Calculated properties

copper aluminum diselenide (101) deposited on hexagonal boron nitride (0001) by r2SCAN+rVV10 -> work of separation (WoS) 0.22 J/m2, shortest interatomic distance across the interface 3.30 Å, interfacial dipole shift 0.06 eV
Pm-3n V3Si(100) on I4/mmm MoSi2(001) by r2SCAN+rVV10 -> work of separation (WoS) 4.52 J/m2, shortest interatomic distance across the interface 2.34 Å, contact potential difference Φ(film) − Φ(substrate) -0.97 eV
Zn$_{0.75}$Mg$_{0.25}$S$_{0.125}$Se$_{0.875}$/Hg$_{0.6875}$Zn$_{0.3125}$S$_{0.75}$Se$_{0.25}$ grown on Zn$_{0.75}$Cd$_{0.25}$Se(001) by HSE06 + spin-orbit coupling -> conduction band discontinuity ΔE$_c$ (positive if higher in the second layer) -1.392 eV, valence band discontinuity ΔE$_v$ (positive if higher in the first layer) -0.267 eV, calculated E$_g$(first layer) 2.526 eV, calculated E$_g$(second layer) 0.868 eV
Sc$_3$Si$_5$/CdZnTe$_2$(001) stack by r2SCAN -> interfacial energy -0.14 J/m2